* AlMe3 adsorbed on fluorinated anatase TiO2(101), with 5.2 terminal F and 5.2 bridging F per nm², coverage 0.86 per nm², intact: r²SCAN+rVV10 (remark: the gap nearly closes, so it's sensitive to the cell and method; at best metastable, as a reacted form is lower in r2SCAN+rVV10) shortest Al-F bond length between adsorbate and surface 1.76 Å, largest change in Al–C bond distance upon adsorption 0.335 Å, largest change in C–H bond distance upon adsorption -0.011 Å